DFT results

DFT-PBE run on Fe3AlO6 (space group R3), +0.8% uniaxial strain along [0001] finished: net magnetic moment = 0.50 μB per atom
DFT-PBE run on SrNi3As (space group No. 129) finished: volume = 16.6 Å³ per atom